Computed values

Crystal; Space group; Case; Functional; Remark; Result; measured
Al2InP2As; I-4m2; uniaxially strained by -3.6% along [110]; DFT-r2SCAN; -; "energy relative to the unstrained cell 6.958 meV/atom; uniaxial stress, positive in tension -2.571 GPa"; -
V3MoTi4C4; R3m; -; DFT-HSE06; -; density of states within about 0.4 eV of the Fermi level 0.474 states/eV per atom; -
Ag2BaSiSTe3; Cm; -; DFT-HSE06; -; volume 30.7 Å³/atom; -
Cd5SSe3Te; R3m; at p = 8 GPa; DFT-HSE06; -; calculated smallest direct gap 1.015 eV; -
Zn6Ti3Si2Ge; C2/m; -; DFT-PBEsol; -; volume 14.0 Å³/atom; -
Ga4AsSb3; Amm2; -; DFT-HSE06; -; calculated smallest direct gap 0.214 eV; GaAs0.25Sb0.75 (alloy, F-43m): band gap 0.68 eV (polycrystal, 300 K, optical)
ZrNbC2; R-3m; -; DFT-r2SCAN; -; "density 7.155 g/cm³; mean distance to the nearest neighbour 2.277 Å; lattice constant a 3.240 Å; lattice constant c 15.94 Å; mean distance from the Zr site to its 6 nearest neighbours 2.331 Å"; -
HfZr3Au2; P4mm; -; DFT-PBEsol; -; volume 20.3 Å³/atom; -
RhTiLiSi; F-43m; -; DFT-r2SCAN; -; volume 13.1 Å³/atom; -
In8PAs6Sb; R3m; -; PET-OMat-S (machine-learned potential); -; formation energy -0.20 eV/atom; -
Ti2Ge; P4/nmm; -; PBEsol+DMFT; -; calculated band gap 0.00 eV; -
Ru2YLaGe2Si4; Amm2; -; SevenNet-l3i5 (machine-learned potential); -; lowest optical phonon at the zone centre (negative if imaginary) 49.05 cm⁻¹; -
Ti3TaCN3; P4mm; -; DFT-PBEsol; -; resistivity at 300 K 21.1 μΩ cm; -
Al2PtBa; R3m; -; PET-OMat-S (machine-learned potential); without LO-TO splitting; highest zone-center phonon 347 cm-1; -
AuIrTi4; P4/mmm; -; DFT-r2SCAN; -; lowest optical phonon at the zone centre (negative if imaginary) 70.12 cm⁻¹; -
SnAg2Sb2; R-3m; -; DFT-PBEsol; -; "density of states within about 0.2 eV of the Fermi level 0.481 states/eV per atom; elastic constant C11 98.71 GPa; elastic constant C12 53.98 GPa; elastic constant C13 67.00 GPa; elastic constant C33 75.50 GPa; elastic constant C44 30.95 GPa"; -
GaLa7O12; P1; -; DFT-r2SCAN; -; bulk modulus 103 GPa; -
RbCdAs; P4/nmm; on the lattice of KCdAs; GW (G₀W₀@HSE06); -; calculated smallest direct gap 1.318 eV; -
Y2HfN3; C2/m; -; optB88-vdW; -; density of states within about 0.4 eV of the Fermi level 0.186 states/eV per atom; -
TiMg2GeSe6; R3; -; PET-OMAD-S (machine-learned potential); -; lowest optical phonon at the zone centre (negative if imaginary) 65.95 cm⁻¹; -
η-Ti3N2; -; at p = 20 GPa; MACE-MPA-0 (machine-learned potential); -; volume 10.4 Å³/atom; -
chalcopyrite zinc germanium arsenide; -; -; PET-OMAD-S (machine-learned potential); -; lowest optical phonon at the zone centre (negative if imaginary) 67.04 cm⁻¹; -
Sr3Ba3B2P2O6; P-6m2; -; DFT (LDA); -; "hole mass (harmonic mean over directions) 0.774 m_e; energy of mixing from Sr3BPO3 and Ba3BPO3 in the P63/mmc structure 16.36 meV/atom"; -
NbLaMg2O6; R3; -; DFT-PBEsol; -; volume 11.9 Å³/atom; -